Bi2CeLi3 in P-3m1, no. 164 was studied in HSE06 hybrid DFT, where its calculated direct band gap equals 0.77 eV.